{"compound": "orthorhombic SnSSe", "space_group": "Pbcm, no. 57", "method": "PET-OMat-S+D3(BJ) (machine-learned potential)", "energy relative to the Ima2 order with 71% unlike pairs [meV/atom]": -4.282}